Simulation summary

According to HSE06, a P substitutional on Se adjacent to an O substitutional on Se in 2H-WSe2 (2H, measured lattice constants, charge state 0, point group C1) has an interatomic distance d_O–W from the defect O, averaged over 3 adjacent W atoms of 2.056 angstrom and an interatomic distance d_P–W from the defect P, averaged over 3 adjacent W atoms of 2.404 angstrom.